ensemble Monte Carlo (on r²SCAN's valleys corrected by HSE06) gives ordered Mg₀.₂₅Cd₀.₇₅Te (Amm2) an average electron velocity over the first 50 nm at 100 kV/cm of 3.71 10⁷ cm/s and a v_drift (electrons, F = 100 kV/cm) of 0.68 10⁷ cm/s.
r2SCAN predicts that MgAgSb (P-43m) has a ΔHf of -0.26 eV per atom.
r2SCAN gives Ta₈W (P-31m) a bulk modulus B0 of 212 GPa.
r²SCAN+rVV10 predicts that Pb4LaAgSe6 (I41/amd) has a ΔHf of -0.91 eV per atom.
r2SCAN gives LaGa2AlN4 (P3121) a calculated E_gap of 2.33 eV.
HSE06 with spin-orbit coupling where it matters gives MgZnGeO₄ (P4₁22) (carriers: electrons) an electron band mass of 0.33 m₀.
r2SCAN predicts that SrPtTeO₆ (P312) has a ΔHf of -1.59 eV per atom.
r2SCAN gives KLi₂As (Pmmn) a net spin moment of 0.00 μ_B/atom.
r2SCAN gives BaB₂C₂ (I4/mcm) a net spin moment of 0.00 μ_B/atom.
r²SCAN+rVV10 predicts that Ho₄SnTe₃ (I4/mmm) has a ΔHf of -1.41 eV per atom.
PBEsol gives ScBeSi (P-6m2) an electrical resistivity of a square nanowire 8 nm wide at 300 K of 23.2 micro-ohm cm.
r2SCAN gives CoCuAl₃ (P-3m1) a calculated E_gap of 0.00 eV.